First-principles data

The etch step (*Si)3Si(OH) + HCl(g) → (*Si)3SiCl + H2O(g) (HCl replacing OH) on Si(111) surface with each topmost Si atom capped by a single OH (periodic slab with a lateral area of 1.15 nm²) was studied in transition-state theory on rev-vdW-DF2//r2SCAN+rVV10 (remark: r2SCAN+rVV10 missed its lab check on barriers; a higher saddle may lie on the way; a lower path may exist; the saddle covers only a later part of the step), where its log10 of the forward rate per vacant site (s⁻¹) from the gas at a reactant partial pressure of 1 Torr and 25 °C equals 0.3, its log10 of the forward rate per vacant site (s⁻¹) from the gas at a reactant partial pressure of 1 Torr and 250 °C equals 0.9, its log10 of the forward rate per vacant site (s⁻¹) from the gas at a reactant partial pressure of 1 Torr and 600 °C equals 1.3, its log10 of the barrier-crossing rate constant in s⁻¹ from the path's initial state at 25 °C equals 2.3, its log10 of the barrier-crossing rate constant in s⁻¹ from the path's initial state at 250 °C equals 6.8 and its log10 of the barrier-crossing rate constant in s⁻¹ from the path's initial state at 600 °C equals 9.2.

Within transition-state theory on RPBE//r2SCAN+rVV10, the reaction O-SiH3* + N2H4 → O-SiH2(NHNH2)* + H2 (co-reactant's ligand exchange; following O-H* + SiH3(NiPr2) → O-SiH3* + HNiPr2; the grafted Si is bonded to one O of the surface) on α-cristobalite SiO2(101) with 4.9 single silanols per nm² (1.63 nm² cell) (remark: r2SCAN+rVV10 missed its lab check on barriers; a higher saddle may lie on the way) is found to have a log10 of the rate in s⁻¹ per unoccupied site for gas-phase reactant at 1 Torr crossing the barrier at 100 °C of -14.2, a log10 of the rate in s⁻¹ per unoccupied site for gas-phase reactant at 1 Torr crossing the barrier at 200 °C of -11.2, a log10 of the rate in s⁻¹ per unoccupied site for gas-phase reactant at 1 Torr crossing the barrier at 300 °C of -9.2, a log10 of the rate in s⁻¹ per unoccupied site for gas-phase reactant at 1 Torr crossing the barrier at 400 °C of -7.8, a log₁₀ of the first-order rate constant for reaction from the adsorbed state, in s⁻¹, at 100 °C of -7.4 and a log₁₀ of the first-order rate constant for reaction from the adsorbed state, in s⁻¹, at 200 °C of -3.4.